Simulation summary

Compound	Symmetry	Case	Functional	Remark	Result	observed
AgHgAsS3	No. 9	at a temperature of 300 K	DFT (r2SCAN)	-	lattice thermal conductivity 0.36 W/(m K); isotopically pure lattice thermal conductivity 0.36 W/(m K); lattice thermal conductivity in 100 nm grains 0.32 W/(m K); lattice thermal diffusivity 0.21 mm²/s; isochoric heat capacity 1.70 MJ/(m³ K); heat capacity weighted anharmonic linewidth percent of frequency 7.9	-
Ge2O3F2	No. 2	at a temperature of 300 K	DFT (r2SCAN)	-	lattice thermal conductivity 8.6 W/(m K); isotopically pure lattice thermal conductivity 8.6 W/(m K); lattice thermal conductivity in 100 nm grains 6.0 W/(m K); lattice thermal diffusivity 2.8 mm²/s; isochoric heat capacity 3.08 MJ/(m³ K); heat capacity weighted anharmonic linewidth percent of frequency 1.6	-
MgFeGaO4	No. 74	at a temperature of 300 K	r2SCAN+U	-	lattice thermal conductivity (a) 21 W/(m K); lattice thermal conductivity (b) 21 W/(m K); lattice thermal conductivity (c) 22 W/(m K)	-
MnInCr4Se8	No. 216	at a temperature of 300 K	DFT (r2SCAN)	metallic, and in good metals electrons carry most of the heat; the lattice part leaves out scattering by electrons, so may be too high	lattice thermal conductivity 6.6 W/(m K); isotopically pure lattice thermal conductivity 6.7 W/(m K); lattice thermal conductivity in 100 nm grains 3.5 W/(m K); lattice thermal diffusivity 3.8 mm²/s; isochoric heat capacity 1.74 MJ/(m³ K); heat capacity weighted anharmonic linewidth percent of frequency 0.77	-
SrP8N14	No. 63	at a temperature of 600 K	DFT (r2SCAN)	-	lattice thermal conductivity (a) 11 W/(m K); lattice thermal conductivity (b) 13 W/(m K); lattice thermal conductivity (c) 2.9 W/(m K)	-
Ta2O5 (ditantalum pentoxide)	No. 63	at a temperature of 300 K	DFT (r2SCAN)	-	lattice thermal conductivity (a) 12 W/(m K); lattice thermal conductivity (b) 4.7 W/(m K); lattice thermal conductivity (c) 4.5 W/(m K)	Ta2O5 (phase not stated): thermal conductivity = 0.12 W/(m K) (cross-plane, 0.5-2.0 um sputtered film on silicon)
Sr3BiRhO6	No. 167	at a temperature of 600 K	DFT (r2SCAN)	-	lattice thermal conductivity (a) 1.6 W/(m K); lattice thermal conductivity (b) 1.6 W/(m K); lattice thermal conductivity (c) 2.4 W/(m K)	-
SrVO2(PO4)	No. 14	at a temperature of 600 K	DFT (r2SCAN)	-	lattice thermal conductivity 1.4 W/(m K); isotopically pure lattice thermal conductivity 1.4 W/(m K); lattice thermal conductivity in 100 nm grains 1.3 W/(m K); lattice thermal diffusivity 0.49 mm²/s; isochoric heat capacity 2.87 MJ/(m³ K); heat capacity weighted anharmonic linewidth percent of frequency 4.9	-
Gd3(BO3)2F3	No. 15	at a temperature of 600 K	DFT (r2SCAN)	-	lattice thermal conductivity (a) 1.2 W/(m K); lattice thermal conductivity (b) 1.3 W/(m K); lattice thermal conductivity (c) 1.4 W/(m K)	-
SrGeIrO6	No. 163	at a temperature of 600 K	DFT (r2SCAN)	-	lattice thermal conductivity 3.4 W/(m K); isotopically pure lattice thermal conductivity 3.4 W/(m K); lattice thermal conductivity in 100 nm grains 2.7 W/(m K); lattice thermal diffusivity 1.2 mm²/s; isochoric heat capacity 2.84 MJ/(m³ K); heat capacity weighted anharmonic linewidth percent of frequency 3.0	-
CaIr2P2	P3221	at 600 K	DFT (r2SCAN)	-	lattice thermal conductivity 2.4 W/(m K); isotopically pure lattice thermal conductivity 2.4 W/(m K); lattice thermal conductivity in 100 nm grains 1.8 W/(m K); lattice thermal diffusivity 1.1 mm²/s; isochoric heat capacity 2.24 MJ/(m³ K); heat capacity weighted anharmonic linewidth percent of frequency 2.3	-
Cs2AgNbS4	No. 70	at a temperature of 300 K	r2SCAN+rVV10	-	lattice thermal conductivity (a) 0.78 W/(m K); lattice thermal conductivity (b) 0.38 W/(m K); lattice thermal conductivity (c) 0.35 W/(m K)	-